We ran DFT-HSE06 on the polar Pca2₁ phase of Hf0.5Zr0.5O2 with 6.25 cat.% Ge (stress-free, one quasi-random Hf15Zr15Ge2O64 cell, single domain, axis 1 the long one and 3 along the polarization as counted from fluorite) (remark: not checked against measurements) and found that its elastic constant C44 is 84 GPa, its elastic constant C55 is 49 GPa and its elastic constant C66 is 99 GPa.